DFT results

crystal; method; remark; E_ad, free-atom reference (negative for exothermic adsorption) [eV]
isolated Au adatom on Ti(0001) under 1.5% biaxial compressive strain; RPBE; the same calculation in r2SCAN+rVV10 missed its lab check on metal adatoms; -3.645
lone O ad-atom on Al(110); r2SCAN+rVV10; not checked against measurements; -7.164
a single In adatom on Cu(100); RPBE; the same calculation in r2SCAN+rVV10 missed its lab check on metal adatoms; -2.289
lone Fe ad-atom on Pt(100); RPBE; the same calculation in r2SCAN+rVV10 missed its lab check on metal adatoms; -4.712